Calculated properties

## Ag<sub>5</sub>Pt<sub>5</sub>Sr<sub>2</sub> (space group Pmmm), aluminum substitutional on platinum (next to 5 Ag and 3 Pt), 1 in 10
DFT-r2SCAN results
density of states within about 0.4 eV of the Fermi level: 0.332 states/eV per atom

## ordered W<sub>0.25</sub>Mo<sub>0.75</sub> (space group Pm-3n), neutral antisite tungsten on the molybdenum sublattice, 32-atom cell, W-rich
DFT-r2SCAN results
defect formation energy: 0.13 eV

## (101)-oriented BaLa<sub>4</sub> surface (space group I4/mmm), 7.3 Å film
HSEsol results
work function: 2.68 eV

## (11-20)-oriented CoF<sub>6</sub>Rh surface (space group R-3), 7.4 Å film
CHGNet 0.3.0 (machine-learned potential) results
surface energy: 0.52 J/m²

## Co<sub>12</sub>Nb<sub>2</sub>P<sub>7</sub> (space group P-6)
PBEsol+DMFT results
largest lasting moment of a d shell in the paramagnet: 0.382 μB
largest instantaneous moment of a d shell: 1.739 μB

## CSc<sub>2</sub> (space group P-3m1), lanthanum substitutional on scandium, 1 in 18
DFT-r2SCAN results
substitution energy: 1.09 eV

## NiAs-type SnCu (space group P63/mmc)
optB88-vdW results
density of states within about 0.4 eV of the Fermi level: 0.318 states/eV per atom

## Hg<sub>6</sub>SeTe<sub>5</sub> (space group P2)
MVS results
theoretical widest gap near the Fermi level: 1.461 eV
theoretical gap between filled and empty levels: 1.461 eV

## (100)-oriented CuSeY<sub>2</sub> surface (space group Cmcm), 11.6 Å film
DFT-HSE06 results
density of states within about 0.2 eV of the Fermi level: 0.551 states/eV per atom

## (10-11)-oriented GeMn surface (space group P6/mmm), 10.8 Å film
SevenNet-l3i5 (machine-learned potential) results
surface energy: 1.62 J/m²

## (100)-oriented NiRhSb<sub>2</sub>Sr surface (space group P4/nmm), 6.7 Å film
DFT-r2SCAN results
surface energy: 0.79 J/m²

## GeHf<sub>2</sub>NiSi (space group C2/m)
AM05 results
density of states within about 0.4 eV of the Fermi level: 0.488 states/eV per atom

## (100)-oriented Ge<sub>2</sub>HfNi surface (space group P4/nmm), 9.5 Å film
HISS+SOC results
theoretical band gap: 0.00 eV

## ordered Li<sub>2</sub>Ba<sub>0.5</sub>Sr<sub>0.5</sub>O<sub>2</sub> (space group C2/m)
DFT-PBEsol results
remark: doubtful
hole mass (harmonic mean over directions): 1.458 m_e
shear modulus (Hill average): 26.38 GPa
Young's modulus (Hill average): 69.43 GPa
Poisson's ratio (Hill average): 0.316
longitudinal speed of sound in a polycrystal: 4.873 km/s
transverse speed of sound in a polycrystal: 2.527 km/s

## Ir2As2TeSe (space group P21)
AM05 results
median energy of the optical transitions: 3.502 eV

## Na5NpO6 (space group C2/m), Cl substituting for O (site 1 of 2), 1 in 18
DFT-HSE06 results
remark: doubtful: it includes the strain energy of another functional's geometry
substitution energy: 0.00 eV